We ran BLYP on BeMg3Se2Te2 in Pmm2, orthorhombic and found that its average high-frequency dielectric constant is 5.362 and its directionally averaged long-wavelength refractive index is 2.316.
When Y2SeH4 in R-3m is calculated with DFT (PBEsol) (remark: doubtful), the average high-frequency dielectric constant is 8.969 and the directionally averaged long-wavelength refractive index is 2.995.
We ran DFT (PBEsol) on CsRbSr2P2 in P4mm, tetragonal (remark: doubtful) and found that its average high-frequency dielectric constant is 5.998 and its directionally averaged long-wavelength refractive index is 2.449.
When CuInGeS4 in I-4 is calculated with DFT (PBEsol) (remark: doubtful), the average high-frequency dielectric constant is 7.889 and the directionally averaged long-wavelength refractive index is 2.809.
We ran HLE16 on Sc2GaAlN4 in P4/mmm, tetragonal (remark: doubtful) and found that its average high-frequency dielectric constant is 9.120 and its directionally averaged long-wavelength refractive index is 3.020.
We ran DFT (PBEsol) on KNaZnTe2 in I-4m2, tetragonal (remark: doubtful) and found that its average high-frequency dielectric constant is 6.696 and its directionally averaged long-wavelength refractive index is 2.588.
When KTe (dipotassium ditelluride) in Pbam, orthorhombic (under biaxial strain of -2.4% in the (001) plane, other dimensions fixed) is calculated with r2SCAN meta-GGA (remark: doubtful), the average high-frequency dielectric constant is 6.678 and the directionally averaged long-wavelength refractive index is 2.584.
When AgAlS2 (silver aluminium sulfide) in P3m1, trigonal (-0.75% (11-20) biaxial strain) is calculated with HLE16, the average high-frequency dielectric constant is 5.621 and the directionally averaged long-wavelength refractive index is 2.371. Experiment gives unstrained AgAlS2 (chalcopyrite, I-42d) a refractive index of 2.3.